Calculated properties

Ti2CrAu [P4/mmm] by r2SCAN → size of the spin moment per titanium atom with spin-orbit interaction included 0.44 Bohr magnetons, size of the spin moment per chromium atom with spin-orbit interaction included 1.20 Bohr magnetons, total spin mag. moment incl. SO coupling 0.10 μB per formula unit
Mg3Pd3Sn [Cmmm] by r2SCAN → total DOS at the Fermi energy calculated with SOC 0.36 per eV per atom
NdCrOS2 [C2/m] by r2SCAN → magnetic moment at the oxygen sites with 4f moments omitted 0.03 Bohr magnetons
Ni5As [No. 65] by r2SCAN → Vzz(As) 0.68 ×10²¹ V/m², asymmetry parameter η of the As EFG tensor 0.55, magnitude of CQ(As) 5.08 MHz, maximum arsenic nuclear quadrupole resonance (NQR) frequency 2.67 MHz
Sb3AsSe6 [No. 11] by r2SCAN+rVV10 → calculated band gap 0.1 eV
Sr2PI [No. 166] by r2SCAN+rVV10 → energy above the convex hull 0.0 meV atom⁻¹, cohesive energy Ec 3.90 eV/atom, ρ_calc 4.05 g/cm3, formation energy per atom including spin-orbit coupling -1.675 eV/atom
Am2CaBa3O9 [No. 164] by r2SCAN → electron effective mass 21.00 m₀
Zn3CaO4 [No. 38] by r2SCAN shifted to the HSE06 gap → real part of the refractive index for E ∥ a at 589 nm 2.00, refractive index n along [010] at λ = 589 nm 2.02, refractive index at 589 nm for light polarized along c 1.99
MgCoPt2 [P4/mmm] by r2SCAN + SOC → Co orbital magnetic moment (spin quantization axis along c) 0.102 Bohr magnetons, Pt orbital magnetic moment (spin quantization axis along c) 0.049 Bohr magnetons, orbital moment per Co atom (M ∥ a) 0.041 Bohr magnetons, orbital moment per Pt atom (M ∥ a) 0.045 Bohr magnetons
Ag2BaSiTeS3 [No. 8] by r2SCAN+rVV10 → formation enthalpy -0.9 eV/atom
Ta4InSiC2 [P-6m2] by r2SCAN → interband ε2 at 3 eV 15, interband ε2 at 5 eV 10
Cu2Tl3O4 [No. 15] by r2SCAN → minimum Cu–O interatomic distance 1.88 angstrom, minimum Tl–O interatomic distance 2.48 angstrom